{"compound": "C12H24N2S2", "space_group": "P-1", "method": "SevenNet-l3i5+D3(BJ) (machine-learned potential)", "E_f [eV atom⁻¹]": -0.18}
{"compound": "HfPtS4", "space_group": "P-3m1", "method": "DFT-PBEsol", "remark": "doubtful: it includes the strain energy of another functional's geometry", "E_f [eV atom⁻¹]": -1.09}
{"compound": "Sc2Bi2Sb2Se9", "space_group": "Cm", "method": "PET-OMAD-S+D3(BJ) (machine-learned potential)", "E_f [eV atom⁻¹]": -0.76}
{"compound": "La3LuCo4Sn2", "space_group": "Amm2", "method": "PET-OMat-S (machine-learned potential)", "E_f [eV atom⁻¹]": -0.31}
{"compound": "SrCaAg2O4", "space_group": "C2/c", "method": "hybrid DFT (HSE06)", "E_f [eV atom⁻¹]": -1.49}
{"compound": "Ca4Ti3O10", "space_group": "I4/mmm", "method": "MACE-MPA-0 (machine-learned potential)", "E_f [eV atom⁻¹]": -3.23, "experimental value": "Ca4Ti3O10 (orthorhombic, Pbca): formation enthalpy = -5671.8 kJ/mol (298 K)"}
{"compound": "Ru3PtAl4", "space_group": "R-3m", "method": "RPA@r2SCAN", "E_f [eV atom⁻¹]": -0.84}
{"compound": "WCoRu3", "space_group": "Cm", "method": "DFT (r2SCAN)", "E_f [eV atom⁻¹]": 0.13}
{"compound": "Ce2RhGe", "space_group": "P21/m", "method": "MACE-MPA-0 (machine-learned potential)", "E_f [eV atom⁻¹]": -0.75}
{"compound": "C17H15NS4", "space_group": "P1", "method": "rVV10", "remark": "doubtful: the cell isn't fully relaxed", "E_f [eV atom⁻¹]": 0.01}
{"compound": "PtCo4Ni3", "space_group": "Pmm2", "method": "BLYP", "remark": "doubtful: it includes the strain energy of another functional's geometry", "E_f [eV atom⁻¹]": 0.05}
{"compound": "NaCaLuH6", "space_group": "P-6", "method": "PBEsol+D3(BJ)", "remark": "doubtful: it includes the strain energy of another functional's geometry", "E_f [eV atom⁻¹]": -0.70}
{"compound": "UNi6Ge6", "space_group": "P6/mmm", "method": "DFT (r2SCAN)", "E_f [eV atom⁻¹]": -0.24}
{"compound": "BaRuPF", "space_group": "P4/nmm", "method": "MS-PBEl", "remark": "doubtful: it includes the strain energy of another functional's geometry", "E_f [eV atom⁻¹]": -1.98}
{"compound": "TiSn3S4Se4", "space_group": "Pm", "method": "r2SCAN+rVV10", "E_f [eV atom⁻¹]": -0.69}
{"compound": "In3Ga4SbAs6", "space_group": "Cm", "method": "SevenNet-l3i5+D3(BJ) (machine-learned potential)", "E_f [eV atom⁻¹]": -0.21}